Simulation summary

Compound  Space group  Case  Method  Result
NaMgSbCl6  P312  -  r2SCAN  electron effective mass 1.15 mₑ
zinc zirconate  R3c  constrained to the ZnTiO3 lattice  PBEsol  G_Hill 54.98 GPa; VRH Young's modulus 154.5 GPa; elastic modulus C11 400.4 GPa; elastic modulus C12 298.8 GPa; elastic modulus C13 229.4 GPa